Calculated properties

α-cristobalite SiO2(101) with 4.9 single silanols per nm², C atom (in C3H7Cl3MoO; bonded to H, O and 2 C) of the adsorbed product of the step O-MoCl4* + iPrOH → O-MoCl3(OiPr)* + HCl (earlier: MoCl5 binds at O-H and loses Cl as HCl), coverage 0.61 per nm² by HSE06 ΔSCF on r²SCAN+rVV10 geometries (remark: its lab check passed, but had no case like this; the product may have lower forms) => C 1s binding energy (referenced to the vacuum level of the adsorbate-free surface, calibrated to one measured line) 292.46 eV